Computed values

amorphous In-Ga-Zn oxide (In:Ga:Zn = 2:3:1), Ga atom (bonded to 4 O; 3.92 Å from the defect) at interstitial H (charge -1; as H on metal; nearest metals Ga at 1.5 Å, Ga at 2.5 Å, Ga at 2.7 Å, In at 2.9 Å and In at 3.2 Å); r²SCAN (remark: not checked against measurements; a learned potential made the glass; usually not the lowest form at this charge; without the cell's charged background, about 0.2 eV higher per unit of positive charge; with the core hole its sign may differ); initial-state Ga 1s core-level binding energy shift relative to the Ga average in the defect-free film: -0.04 eV; defect-induced initial-state shift in the Ga 1s binding energy of the same atom: -0.08 eV
amorphous Ga-Zn oxide (Ga:Zn = 5:1), O atom (bonded to 2 Ga and 1 Zn; 3.68 Å from the defect) at interstitial H (charge -1; as a hydroxyl; nearest metals Zn at 2.3 Å, Ga at 2.3 Å, Ga at 2.4 Å, Ga at 2.7 Å and Ga at 3.0 Å); HSE06 on r2SCAN geometries (remark: such values missed their lab check; a learned potential made the glass; metals trap two of the electrons; includes a lasting rearrangement of the glass); nuclear quadrupole coupling constant C_Q of ¹⁷O: 6.15 MHz
SiO2/4H-SiC(11-20) interface, O atom (bonded to 1 H at 0.98 Å and 1 Si at 1.64 Å with an angle of 112°; bonded to the added H; 1.5 Å into the amorphous SiO2 from the interface) at an O vacancy with added H (charge -1; 0.8 Å into the amorphous SiO2 from the interface) in a stack; HSE06 ΔSCF (remark: atoms' shifts narrowly missed their lab check; one small model of the interface; its carriers may lie in a trap of the stack's own; the passivant doesn't stay bonded at the defect); O 1s core-level shift relative to the same atom in the defect-free structure: -1.40 eV
bare β-Ga2O3(010), N atom (bonded to 2 C and Hf, and to Ga of the surface; N-C 1.49 to 1.50 Å, N-Hf 2.22 Å, N-surface Ga 2.02 Å) of intact adsorbed Hf(NMe2)4, coverage 0.73 per nm²; r2SCAN+rVV10 (remark: the surface is metastable, as it has a lower form; partly dissociated, with a bond stretched by over 18%; a bond of the surface opens); vertical distance above the highest heavy atom of the adsorbate-free surface: 1.7 Å
gas-phase dissociative electron attachment e⁻ + AlCl2(iPr-amd) → AlCl2⁻ + iPr-amd, iPr-amd: N,N'-diisopropylacetamidinato; PBE0-D3(BJ)//ωB97X-D3(BJ) (remark: not checked against measurements); thermodynamic threshold energy at 0 K: 3.07 eV
cubic MgO (magnesia) in Fm-3m, No. 225, B–Sc complex (BMg–ScMg), charge +1, Cs symmetry, local vibrational mode: the 3rd highest of 3; RPBE at r2SCAN's lattice (remark: its lab check passed, but had no case like this); wave number within the harmonic approximation: 763 cm⁻¹
cubic HfC (hafnium monocarbide) in Fm-3m, No. 225, Co in solid solution, chemical potentials bounded by the elemental phases or spontaneous vacancy formation, competing compounds not considered; optB86b-vdW on r2SCAN geometries (remark: not checked against measurements); equilibrium Ea for interstitial diffusion from the ground-state site, Hf-rich: 3.17 eV; equilibrium Ea for interstitial diffusion from the ground-state site, C-rich: 3.19 eV
cubic InP (indium(III) phosphide) in F-43m, No. 216, lattice P atom given an initial recoil energy, PKA bonded to 4 In, 144-atom supercell, T = 0 K, recoil about 3° off [111] and 68° from the direction to a bonded neighbor, impact parameter 2.2 Å with the In atom 4.4 Å ahead, single trajectory at a PKA energy of 9.09 eV; RPBE on r2SCAN geometries (remark: not checked against measurements); stored energy of the relaxed damage: 4.62 eV
N replacing O, plus added H, near the interface of an amorphous HfO2 layer on amorphous In2O3, at a depth of 5.5 Å in amorphous In2O3 from interface 1; HSE06 (remark: one site in one model; the passivant doesn't stay bonded at the defect; this method missed its lab check); Fermi contact coupling of 14N at the atom carrying the most spin, charge state +1: 28.2 MHz
a-InGaZnO (In:Ga:Zn = 1:4:1), Ga atom (neighbours O at 1.89, 1.93, 1.98, 1.99 and 2.00 Å; nearest metal Ga at 2.86 Å; 2.42 Å from the defect) at interstitial H (charge +1; as a hydroxyl; nearest metals Ga at 2.4 Å, In at 2.8 Å, Ga at 2.8 Å, Ga at 3.0 Å and In at 3.1 Å); LAK ΔSCF on r2SCAN geometries (remark: not checked against measurements; a learned potential made the glass; without the cell's charged background, about 0.2 eV higher per unit of positive charge); ΔEB(Ga 2p) with respect to the pristine-film Ga average: 0.27 eV
diffusion of the pair of substitutional Sb and a vacancy on Si sites along the coincidence interface of tetragonal WSi2(110) with Ti-terminated TiN(111), lattices matched 4:9 by surface cells, in-plane rotation 0.2°, TiN lattice strained to fit by 1.2% and 0.4%; r²SCAN (remark: this method missed its lab check; an idealized interface); E_seg relative to the same defect in bulk WSi2 (negative = bound): -1.11 eV
an extra S atom in amorphous Ti37Al27C36, in one cell, at the highest saddle of the easiest endless path, with nearby atoms Al 2.39, Al 2.41, Ti 2.45, Ti 2.45, Ti 2.55, Al 2.74 Å away; r²SCAN (remark: a learned potential made the glass; no mode is imaginary here, as the unstable one also moves the host); S vib. freq. (lowest of 3, fixed host): 240 cm⁻¹; middle of the three S normal-mode frequencies in a rigid host: 276 cm⁻¹; vibrational frequency ν_max of S (highest of 3 modes, fixed host): 308 cm⁻¹
monoclinic As2Se3 in P21/c, Ni on As's site, on the 4e site with 3 Se neighbours at a mean 2.42 Å; DD-RSH-CAM (remark: a less sure level; this method missed its lab check on levels); zero-phonon transition energy for electron capture by the q = 0 defect: 1.65 eV; dFC (electron capture, initial charge state 0): 0.28 eV; mean phonon energy ħω for electron capture at q = 0: 20 meV; lower limit of the Huang-Rhys parameter for electron capture at q = 0: 14.0; classical ΔEb for nonradiative electron capture at charge 0: 1.67 eV; luminescence band maximum for radiative capture of an electron by the defect with charge 0: 1.37 eV
a-InGaZnO (In:Ga:Zn = 1:2:1), O atom (bonded to 2 Ga and 1 Zn at 1.85 to 1.95 Å), non-defective cell, melt-quench realization 5; r²SCAN (remark: such values missed their lab check; a learned potential made the glass); nuclear quadrupole coupling constant C_Q of ¹⁷O: 5.33 MHz; asymmetry parameter of the nuclear quadrupole interaction: 0.30
α-cristobalite SiO2(101) surface with 4.9 single silanol groups per nm², C atom (in C12H30HfN3; bonded to 3 H and C; one of 6 alike) of the adsorbed product of the step O-H* + Hf(NEt2)4 → O-Hf(NEt2)3* + HNEt2, θ = 0.61 nm⁻²; HSE06 ΔSCF on r2SCAN+rVV10 geometries (remark: not checked against measurements; the product may have lower forms); core-level C 1s binding-energy shift (relative to C bonded to 3 H and C in gaseous Hf(NEt2)4): -0.18 eV
OH* → H* + O* bond scission on Si-terminated Mo3Si (110) pre-covered with 17.7 O nm⁻², simulation cell of 1.35 nm² in the surface plane; RPBE//rev-vdW-DF2 (remark: the surface itself rearranges; the layer rearranges into a lower form than its reference; the layer has a lower arrangement that the search missed; the barrier may be too high, as the path starts above the reactants' lowest state; counts from the reactant's rearranged layer; the top may be too high, as its layer is in a higher form than the reactant's; may include a further rebuilding of the surface); forward barrier Ea,fwd, referenced to the adsorbed reactant: 3.02 eV
a shorted capacitor of polar (Pca21) HfO2 (001) between Mo(110) electrodes, 8 cation planes thick, bcc Mo strained to fit the film, abrupt single-domain model, polarization counted from cubic fluorite, with 1/2 O added for each outermost cation at its top interface, at the top electrode; PBEsol with a finer k-mesh on r2SCAN+rVV10 geometries (remark: the same calculation in r2SCAN+rVV10 missed its lab check; includes any change in the interface's bonding); Φn(P away from electrode) − Φn(P toward electrode): 0.08 eV
amorphous InGaZnO4 (cooled at 3 K/ps), Zn atom (bonded to 4 O; 3.70 Å from the defect) at an O vacancy holding one H (charge -1; as H on metal; the missing O was bonded to 2 In and 1 Zn; nearest metals In at 1.8 Å, In at 1.9 Å, Zn at 2.2 Å, Ga at 3.3 Å and Zn at 3.5 Å); HSE06 on r2SCAN geometries (remark: such values missed their lab check; a learned potential made the glass; it may ionize in a larger cell; metals trap two of the electrons, and in HSE06 such forms are almost never as stable as charge +1); zinc-67 quadrupolar coupling C_Q: -20.8 MHz
single Rh adatom at a triangular-microfacet step edge (B step) on the (111) face of Pd; transition-state theory on RPBE with PBEsol's prefactor (remark: the same calculation in r2SCAN+rVV10 missed its lab check on barriers; the adatom is metastable, as it's lower once it enters or rearranges the surface; the slab's magnetism may be an artefact; the prefactor is assumed, and may be tenfold off; only a scale, as the barrier is under 3 kT); single-path rate of adatom descent at the step via atomic exchange at 100 °C: 1.9e+11 s⁻¹; single-path rate of adatom descent at the step via atomic exchange at 250 °C: 3.8e+11 s⁻¹; single-path rate of adatom descent at the step via atomic exchange at 400 °C: 5.6e+11 s⁻¹
In-Zn-O in the amorphous phase (In:Zn at. ratio 5:1), O atom (bonded to 3 In at 2.10 to 2.23 Å), non-defective cell, melt-quench realization 5; r²SCAN (remark: such values missed their lab check; a learned potential made the glass); nuclear quadrupole coupling constant C_Q of ¹⁷O: 5.10 MHz; asymmetry parameter of the nuclear quadrupole interaction: 0.64
gas-phase dissociation In(NH2)(NHtBu)2⁺ → In(NHtBu)2⁺ + NH2; ωB97M-V//ωB97X-D3(BJ) (remark: not checked against measurements); dissociation energy D_0: 1.70 eV
the transition state of the gas-phase oxidative addition IrCl3 + CH4 → IrH(CH3)Cl3, triplet path; ωB97X-D3(BJ); unsigned imaginary frequency νi: 714 cm⁻¹; q_Hirshfeld (first reactant fragment): -0.15 e; Nα − Nβ on the first reactant fragment: 1.86
NHNH(a) → 2 NH(a) over Rh(100); harmonic transition-state theory on r2SCAN+rVV10//rev-vdW-DF2 (remark: the same calculation in rev-vdW-DF2 missed its lab check on barriers); log10(k1/s⁻¹), forward step, T = 200 °C: 4.7; log10(k1/s⁻¹), forward step, T = 300 °C: 6.2; log10(k1/s⁻¹), forward step, T = 400 °C: 7.3; log10 kb (s⁻¹ per site, unit coverages) at 300 °C: -5.3; log10 of the reactive sticking probability at 300 °C: 0.0
near-interface C_O in a-SiO2/a-InGaZnO4 (model 2), at a depth of 1.9 Å in amorphous InGaZnO4 from interface 1; r²SCAN (remark: one site in one model; shallow levels aren't counted; includes a wider rearrangement of the stack); charge state stable throughout the band gap of amorphous InGaZnO4: 6 e